First-principles data

P substituting for Ni at the Σ9 (221)[1-10] symmetric tilt grain boundary in CsCl-type NiAl, substituting for Ni 2.7 Å from the boundary plane, one solute atom per 0.74 nm² by DFT-r2SCAN (remark: not checked against measurements) → energy change on moving the solute from a substitutional site in bulk NiAl to the segregation site -0.95 eV